Task: estimate the optB86b-vdW result for SnF₂Br₂ (Cmmm, orthorhombic) (remark: doubtful).
Answer: hole mass (harmonic mean over directions) 3.404 m_e